| Compound | Case | Functional | Remark | Solution energy (taking up hexagonal La2O3 and giving off monoclinic HfO2) [eV per La] | Change on doping in the vacuum-level step (face near the dopants minus far face) [eV] |
|---|---|---|---|---|---|
| unsupported 6-cation-layer Hf0.5Zr0.5O2 (001) slab cleaved from the antipolar Pbca phase | 10.0 × 5.2 × 5.1 Å indexing cell, Hf,Zr alternating planes, bare, 2 La_Hf with 1 V_O per 53 Å² cell, dopants in the sub-surface cation layer | LDA on r²SCAN+rVV10 geometries | not checked against measurements | -0.395 | 1.17 |